Computed values

- CsLaSTe (R3m, rhombohedral): r2SCAN wavenumber of the lowest-lying optical phonon at the Brillouin zone centre (negative if imaginary) 51.44 cm⁻¹, ⟨ε∞⟩ 5.067, directionally averaged long-wavelength refractive index 2.251, optical birefringence (extraordinary minus ordinary) -0.252
- ZrNH (F-43m): B1WC wavenumber of the lowest-lying optical phonon at the Brillouin zone centre (negative if imaginary) 369.0 cm⁻¹
- Ti₃TaGe₂ (P3̄m1, trigonal): PBEsol wavenumber of the lowest-lying optical phonon at the Brillouin zone centre (negative if imaginary) 124.2 cm⁻¹, phonon-limited basal-plane resistivity at 300 K 69.35 μΩ·cm, phonon-induced electrical resistivity in the c direction at 300 K 28.27 μΩ·cm, λ 0.395, average distance an electron travels between collisions at 300 K 3.856 nm
- ordered NaIn₀.₅Ga₀.₅Se₂ (I4̄, tetragonal), at a pressure of 1 GPa: PET-OMat-S (machine-learned potential) wavenumber of the lowest-lying optical phonon at the Brillouin zone centre (negative if imaginary) 45.83 cm⁻¹
- Fe5Co (Cmmm), on the lattice of Fe5Ir: PBEsol wavenumber of the lowest-lying optical phonon at the Brillouin zone centre (negative if imaginary) 166.7 cm⁻¹
- IrGa₂ (Fm3̄m, cubic): LDA wavenumber of the lowest-lying optical phonon at the Brillouin zone centre (negative if imaginary) 177.1 cm⁻¹
- GeSiCSn (Cc, monoclinic), at a pressure of 2.5 GPa: HSE06 wavenumber of the lowest-lying optical phonon at the Brillouin zone centre (negative if imaginary) 101.4 cm⁻¹
- Ba2LiCu (P4/mmm): PBEsol wavenumber of the lowest-lying optical phonon at the Brillouin zone centre (negative if imaginary) 42.40 cm⁻¹
- ordered Cd₀.₁₂₅Hg₀.₃₇₅Zn₀.₅Te (P3m1, trigonal): Stillinger-Weber (force field) wavenumber of the lowest-lying optical phonon at the Brillouin zone centre (negative if imaginary) 15.91 cm⁻¹
- beryllium selenide (BeSe) (P4₂/mnm, tetragonal), [001] axis strained uniaxially by -1%: PBEsol wavenumber of the lowest-lying optical phonon at the Brillouin zone centre (negative if imaginary) 37.19 cm⁻¹, average lattice thermal conductivity at 300 K 39.66 W/(m K), phonon thermal conductivity κph in the plane normal to c at 300 K 32.31 W/(m K), κL,c(300 K) 54.38 W/(m K), mean phonon thermal conductivity κph at 300 K, excluding phonon-isotope scattering 51.66 W/(m K)
- Ag2CdPbS2Se2 (Fmm2), +3.6% shear strain between [100] and [010]: PBEsol wavenumber of the lowest-lying optical phonon at the Brillouin zone centre (negative if imaginary) 30.84 cm⁻¹
- TiVP (Pmmn): MACE-MPA-0 (machine-learned potential) (remark: doubtful) wavenumber of the lowest-lying optical phonon at the Brillouin zone centre (negative if imaginary) 187.2 cm⁻¹